Simulation summary

Formula, Symmetry, System, Method, Remark, Result
an O vacancy in amorphous In-Sn oxide (In:Sn = 9:1), -, mean over sites, r2SCAN meta-GGA, "a learned potential made the glass; not checked against measurements; the RPA puts such levels lower in energy; some of its traps are shallow in r2SCAN, and may ionise in a larger cell; leaves out sites that trap nothing; at some sites another trap is over 1 eV lower", "(+2/0) transition level below the conduction band -1.12 eV; depth of the ε(+2/0) transition level below the CBM, after any downhill hop at each charge -1.28 eV; thermodynamic +2/0 transition level measured down from the CBM, both charges on a single site -0.74 eV"
vacant O site in amorphous In2O3, -, 180-atom model no. 2, HISS, a learned potential made the glass; not checked against measurements, "thermodynamic (+2/0) level measured downwards from the conduction band minimum, with the site optimized separately for each charge state -0.54 eV"
one N atom replacing one O atom in amorphous In-Ga-Zn oxide (In:Ga:Zn atomic ratio 4:1:1), -, "in place of an O atom that had three In nearest neighbors at 2.04, 2.09 and 2.12 Å", r2SCAN meta-GGA, "a learned potential made the glass; not checked against measurements, and a related check on crystals missed; the RPA puts such levels lower in energy; one site in one model", (+1/-1) transition level below the conduction band 0.04 eV
B-site Ru substitutional in a freestanding hexagonal BN sheet, -, -, rev-vdW-DF2, the conduction band edge is a weakly bound state; such values missed their lab check, (+1/0) donor level below the conduction band 4.31 eV; (0/-1) acceptor level below the conduction band 1.18 eV
N on O's site in amorphous Ga-Zn oxide (Ga:Zn = 1:1), -, "at an O site originally bonded to Ga at 1.85 Å, Ga at 1.89 Å, Zn at 2.12 Å, Zn at 2.25 Å", r2SCAN meta-GGA, "a learned potential made the glass; not checked against measurements, and a related check on crystals missed; the RPA puts such levels lower in energy; one site in one model", (+1/-1) transition level below the conduction band 1.27 eV
amorphous indium hafnium zinc oxide (In:Hf:Zn = 3:1:2 in atomic ratio) with interstitial hydrogen, -, mean value over samples, HSE06 hybrid DFT, "a learned potential made the glass; not checked against measurements; the RPA puts such levels lower in energy; some of its traps are shallow in r2SCAN, and may ionise in a larger cell", "thermodynamic (+1/-1) level measured downwards from the conduction band minimum, with the site optimized separately for each charge state -0.31 eV"
tetragonal PbTiO3, P4mm, C on Ti's site, DD-RSH-CAM, -, (0/-2) transition level below the conduction band 0.36 eV
interstitial O in amorphous Ga-Zn oxide (Ga:Zn = 1:2), -, "at a site where it rests at charge 0 as a peroxide ion, with O bonded to Ga at 1.86 Å, Zn at 2.09 Å, and O bonded to Zn at 1.91 Å, Zn at 2.12 Å", HSE06 (relaxed in HSE06), "a learned potential made the glass; not checked against measurements, and a related check on crystals missed; the RPA puts such levels lower in energy; one site in one model", (0/-2) transition level below the conduction band 1.39 eV
Cl on O's site in amorphous In-Zn oxide (In:Zn = 1:2), -, "at an O site originally bonded to Zn at 1.96 Å, Zn at 2.03 Å, In at 2.06 Å, In at 2.46 Å", r2SCAN meta-GGA, "a learned potential made the glass; not checked against measurements; one site in one model; one of its charges may have a lower form; the ion has left its site, so it's more like an interstitial near a neutral vacancy; includes a lasting rearrangement of the glass; in a larger cell the conduction band may take its electrons", (+1/-1) transition level below the conduction band -0.74 eV
monoclinic ZrO2, P21/c, interstitial Cr, HSE06 hybrid DFT, a lower state may be missing; less sure for a partly filled d or f shell; a charge may not be stable; the host's gap may be too narrow; this method missed its lab check, (0/-1) acceptor level below the conduction band 0.29 eV
interstitial H in amorphous In-W oxide (In:W = 5:1), -, 165-atom sample no. 1, DD-PBE0, a learned potential made the glass; not checked against measurements, "(+1/-1) transition level below the conduction band minimum (most stable site for each charge state, hydride only for charge -1) -0.34 eV; thermodynamic (+1/-1) level measured downwards from the conduction band minimum, with the site optimized separately for each charge state 0.13 eV"
2H-MoS2, P63/mmc, interstitial W, DD-RSH-CAM, "a lower state may be missing; spin-orbit coupling matters here, and is left out; less sure for a partly filled d or f shell; a charge may not be stable; this method missed its lab check", (+2/+1) double donor level below the conduction band 0.63 eV; (+1/0) donor level below the conduction band 0.45 eV; (0/-1) acceptor level below the conduction band 0.22 eV
"O-site vacancy in amorphous quaternary In–Ga–Zn–O, In:Ga:Zn = 2:3:1", -, "mean over 10 sampled sites, local environment of O: 1 In + 2 Ga", HSE06 hybrid DFT, "a learned potential made the glass; not checked against measurements; the RPA puts such levels lower in energy; some of its traps are shallow in r2SCAN, and may ionise in a larger cell", "depth of the ε(+2/0) transition level below the CBM, after any downhill hop at each charge -0.08 eV"
"molecular O2 trapped interstitially in an amorphous In/Ga/Zn oxide, In:Ga:Zn = 2:1:3", -, "at a site beside a void where it rests at charge 0 as a triplet O2 molecule, with O bonded to Zn at 2.36 Å, Zn at 2.43 Å, and O bonded to Zn at 2.20 Å", HISS, "a learned potential made the glass; not checked against measurements, and a related check on crystals missed; one site in one model; includes a lasting rearrangement of the glass", (-1/-2) double acceptor level below the conduction band 1.57 eV